Calculated properties

With ωB97M-V//ωB97X-D3(BJ), we obtain for the gas-phase DEA reaction HfHCl + e⁻ → HfCl + H⁻ (remark: not checked against measurements; spin-contaminated) a 0 K thermochemical limit for the reaction of 2.11 eV.
With r2SCAN+rVV10//rev-vdW-DF2, we obtain for CCHCHCHC* → CCHCHCC* + H* on Cu(111) (remark: the same calculation in rev-vdW-DF2 missed its lab check; a much lower path may exist) an activation barrier relative to the adsorbed reactant of 1.70 eV.
With ωB97M-V/C-PCM//B3LYP-D4, we obtain for the F⁻-assisted hydrolysis of the Si–Si bond in the silicon cluster model Si(SiH3)(OH)2-SiH3 in aqueous solution (3 further explicit waters, etchant at 1 mol/L, associative path) (remark: this method missed its lab check) a reactant-complex free energy at 25 °C, referenced to the free reactants of 5.6 kJ mol⁻¹, a first transition-state free energy with respect to infinitely separated reactants (silicon–oxygen bond formation and hydrogen transfer, 25 °C) of 65.9 kJ mol⁻¹, a Gibbs free energy at 25 °C of adduct intermediate Int1 referenced to the infinitely separated reactants of 55.2 kJ mol⁻¹, a free energy of the second transition state (Si–Si bond breaking) with respect to the isolated reactants at 25 °C of 53.8 kJ mol⁻¹, a free energy of intermediate 2, with the bond cleaved and a new group on the centre, relative to the isolated reactants at 25 °C of 33.6 kJ mol⁻¹ and a ΔG‡ of TS3 (step with 2 H transfers) with respect to the separated reactants at 25 °C of 35.5 kJ mol⁻¹.
Calculations on *Rh(CH2CHCH2)(CO)2 + *O → *Rh(CH2CHCH)(CO)2 + *OH on Rh(111) with harmonic transition-state theory on r2SCAN+rVV10//rev-vdW-DF2 (remark: the same calculation in rev-vdW-DF2 missed its lab check on barriers; the slab's lower magnetic state isn't used) yield a log10(kf/s⁻¹) at 200 °C, per site at unit coverages of -0.8, a log10(kf/s⁻¹) at 300 °C, per site at unit coverages of 1.5, a log10(kf/s⁻¹) at 400 °C, per site at unit coverages of 3.2 and a log10(k_rev/s⁻¹) at 300 °C, per site at unit coverages of 1.1.